Simulation summary

At the LAK with a full core hole on r2SCAN geometries level, an O atom (neighbours Zn at 1.97 Å (which has 4 O), Zn at 1.99 Å (4 O), Zn at 2.01 Å (4 O), Zn at 2.03 Å (4 O)) in amorphous ternary oxide containing indium and zinc in a mole ratio of 1 to 5 (non-defective cell, melt-quench realization 3, spectrum broadened by 1 eV, photon energies calibrated using the experimental ZnO peak) (remark: not checked against measurements; a learned potential made the glass) shows a peak cross-section of the O K-edge absorption (1st of 2 peaks) of 0.88 Mb and a peak cross-section of the O K-edge absorption (2nd of 2 peaks) of 1.45 Mb.

According to LAK with a full core hole on r2SCAN geometries, an O atom (neighbours Ga at 1.94 Å (which has 4 O), In at 2.13 Å (5 O), In at 2.17 Å (4 O), In at 2.24 Å (6 O)) in amorphous oxide with a metal composition of In:Ga:Zn = 3:2:1 (non-defective cell, melt-quench realization 2, spectrum broadened by 1 eV, photon energies calibrated using the experimental ZnO peak) (remark: not checked against measurements; a learned potential made the glass) has a peak cross-section of the O K-edge absorption (1st of 3 peaks) of 0.91 Mb, a peak cross-section of the O K-edge absorption (2nd of 3 peaks) of 1.23 Mb and a peak cross-section of the O K-edge absorption (3rd of 3 peaks) of 0.36 Mb.

According to r2SCAN with half a core hole, an O atom (neighbours Ga at 1.79 Å (which has 4 O), Ga at 1.83 Å (4 O), Zn at 2.12 Å (5 O)) in amorphous Ga-Zn oxide (Ga:Zn = 1:5) (defect-free, quenched sample 5, 1 eV broadening, energy scale calibrated to ZnO's measured peak) (remark: not checked against measurements; a learned potential made the glass) has a peak cross-section of the O K-edge absorption (1st of 3 peaks) of 0.96 Mb, a peak cross-section of the O K-edge absorption (2nd of 3 peaks) of 1.07 Mb and a peak cross-section of the O K-edge absorption (3rd of 3 peaks) of 0.53 Mb.

According to r2SCAN with a full core hole, an O atom (neighbours Ga at 1.85 Å (which has 4 O), Zn at 1.99 Å (4 O), In at 2.12 Å (6 O), In at 2.33 Å (5 O)) in amorphous oxide with a metal composition of In:Ga:Zn = 2:1:1 (non-defective cell, melt-quench realization 5, spectrum broadened by 1 eV, photon energies calibrated using the experimental ZnO peak) (remark: not checked against measurements; a learned potential made the glass) has a peak cross-section of the O K-edge absorption (1st of 2 peaks) of 1.12 Mb and a peak cross-section of the O K-edge absorption (2nd of 2 peaks) of 0.96 Mb.

According to r2SCAN with half a core hole, an O atom (neighbours Ga at 1.85 Å (which has 4 O), Ga at 1.89 Å (4 O), In at 2.13 Å (5 O); 2.38 Å from the defect) at an O vacancy (charge +2; the missing O was bonded to 1 In and 2 Ga; nearest metals Ga at 1.9 Å, In at 2.2 Å, Ga at 2.3 Å, Ga at 3.2 Å and Ga at 3.3 Å) in amorphous In-Ga oxide (In:Ga = 1:5) (1 eV broadening, energy scale calibrated to ZnO's measured peak) (remark: not checked against measurements; a learned potential made the glass) has a peak cross-section of the O K-edge absorption (1st of 2 peaks) of 0.95 Mb and a peak cross-section of the O K-edge absorption (2nd of 2 peaks) of 0.99 Mb.

According to r2SCAN with a full core hole, an O atom (neighbours Ga at 1.85 Å (which has 4 O), Ga at 2.02 Å (4 O), Ga at 2.06 Å (5 O), Ga at 2.13 Å (6 O)) in amorphous ternary oxide containing gallium and zinc in a mole ratio of 5 to 1 (non-defective cell, melt-quench realization 8, spectrum broadened by 1 eV, photon energies calibrated using the experimental ZnO peak) (remark: not checked against measurements; a learned potential made the glass) has a peak cross-section of the O K-edge absorption (1st of 3 peaks) of 1.40 Mb, a peak cross-section of the O K-edge absorption (2nd of 3 peaks) of 1.07 Mb and a peak cross-section of the O K-edge absorption (3rd of 3 peaks) of 0.57 Mb.

At the LAK with a full core hole on r2SCAN geometries level, an O atom (neighbours Ga at 1.87 Å (which has 4 O), Zn at 2.07 Å (5 O), In at 2.18 Å (5 O), In at 2.18 Å (6 O)) in amorphous oxide with a metal composition of In:Ga:Zn = 10:1:1 (non-defective cell, melt-quench realization 5, spectrum broadened by 1 eV, photon energies calibrated using the experimental ZnO peak) (remark: not checked against measurements; a learned potential made the glass) shows a peak cross-section of the O K-edge absorption (1st of 3 peaks) of 1.16 Mb, a peak cross-section of the O K-edge absorption (2nd of 3 peaks) of 0.38 Mb and a peak cross-section of the O K-edge absorption (3rd of 3 peaks) of 0.40 Mb.

According to r2SCAN with half a core hole, an O atom (neighbours In at 2.15 Å (which has 5 O), In at 2.17 Å (6 O), In at 2.18 Å (5 O), Zn at 2.24 Å (5 O)) in amorphous ternary oxide containing indium and zinc in a mole ratio of 5 to 1 (non-defective cell, melt-quench realization 1, spectrum broadened by 1 eV, photon energies calibrated using the experimental ZnO peak) (remark: not checked against measurements; a learned potential made the glass) has a peak cross-section of the O K-edge absorption (1st of 3 peaks) of 1.02 Mb, a peak cross-section of the O K-edge absorption (2nd of 3 peaks) of 1.01 Mb and a peak cross-section of the O K-edge absorption (3rd of 3 peaks) of 0.74 Mb.

At the LAK with a full core hole on r2SCAN geometries level, an O atom (neighbours Ga at 1.81 Å (which has 4 O), In at 2.10 Å (6 O), In at 2.11 Å (6 O); 3.83 Å from the defect) at an O vacancy (charge +2; the missing O was bonded to 1 In and 2 Ga; nearest metals Ga at 1.8 Å, Ga at 2.2 Å, In at 2.7 Å, Ga at 3.5 Å and Ga at 3.5 Å) in amorphous ternary oxide containing indium and gallium in a mole ratio of 1 to 2 (broadening = 1 eV, energy calibrated to expt. ZnO peak) (remark: not checked against measurements; a learned potential made the glass; includes a lasting rearrangement of the glass) shows a peak cross-section of the O K-edge absorption (1st of 2 peaks) of 1.14 Mb and a peak cross-section of the O K-edge absorption (2nd of 2 peaks) of 0.85 Mb.

At the LAK with a full core hole on r2SCAN geometries level, an O atom (neighbours In at 2.11 Å (which has 5 O), In at 2.18 Å (5 O), In at 2.27 Å (6 O), In at 2.27 Å (6 O); 2.71 Å from the defect) at an O vacancy (charge 0; the missing O was bonded to 4 In; nearest metals In at 2.0 Å, In at 2.1 Å, In at 2.3 Å, In at 2.8 Å and In at 3.4 Å) in In2O3 with an amorphous structure (broadening = 1 eV, energy calibrated to expt. ZnO peak) (remark: not checked against measurements; a learned potential made the glass; the structure isn't a minimum in HSE06; it may ionize in a larger cell) shows a peak cross-section of the O K-edge absorption (1st of 2 peaks) of 1.25 Mb and a peak cross-section of the O K-edge absorption (2nd of 2 peaks) of 0.68 Mb.

According to r2SCAN with half a core hole, an O atom (neighbours Zn at 1.86 Å (which has 3 O), Ga at 1.87 Å (4 O), Ga at 1.89 Å (4 O); 3.33 Å from the defect) at an O vacancy (charge +2; the missing O was bonded to 2 In and 1 Ga; nearest metals In at 2.3 Å, In at 2.3 Å, Ga at 3.2 Å, Ga at 3.3 Å and Ga at 3.3 Å) in amorphous oxide with a metal composition of In:Ga:Zn = 1:1:2 (broadening = 1 eV, energy calibrated to expt. ZnO peak) (remark: not checked against measurements; a learned potential made the glass; includes a lasting rearrangement of the glass) has a peak cross-section of the O K-edge absorption (1st of 3 peaks) of 1.02 Mb, a peak cross-section of the O K-edge absorption (2nd of 3 peaks) of 1.00 Mb and a peak cross-section of the O K-edge absorption (3rd of 3 peaks) of 0.59 Mb.

According to r2SCAN with a full core hole, an O atom (neighbours Ga at 1.83 Å (which has 4 O), Ga at 1.86 Å (5 O), In at 2.16 Å (6 O)) in amorphous ternary oxide containing indium and gallium in a mole ratio of 1 to 1 (non-defective cell, melt-quench realization 6, spectrum broadened by 1 eV, photon energies calibrated using the experimental ZnO peak) (remark: not checked against measurements; a learned potential made the glass) has a peak cross-section of the O K-edge absorption (1st of 3 peaks) of 1.09 Mb, a peak cross-section of the O K-edge absorption (2nd of 3 peaks) of 1.00 Mb and a peak cross-section of the O K-edge absorption (3rd of 3 peaks) of 0.64 Mb.